DFT results

## CuPt<sub>5</sub> (P4/mmm), neutral Cu vacancy defect, 24-atom supercell, Pt-rich conditions
HSE06 results
remark: doubtful: it includes the strain energy of another functional's geometry
defect formation energy: 1.35 eV

## fergusonite LuNbO4 (C2/c), As substituting for O (4-fold site), 1 in 16
HSE06 results
a: 7.408 angstrom
b-axis lattice constant: 11.52 angstrom
c: 5.158 angstrom
d<sub>avg</sub> (doped site to nearest atom): 2.528 angstrom
atomic volume change ΔΩ/Ω<sub>0</sub>: 11.21 %

## ordered LaIr<sub>2</sub>As<sub>0.5</sub>P<sub>1.5</sub> (P-4m2), neutral Ir self-interstitial, 30 atoms/cell
HSE12s results
DOS within ~0.4 eV of E<sub>F</sub>: 0.297 states/eV per atom

## Al<sub>2</sub>Mo<sub>2</sub>Ti (P4/mbm), (1 0 0) face, thickness t = 13.5 Å
PBEsol results
DOS within ~0.2 eV of E<sub>F</sub>: 0.658 states/eV per atom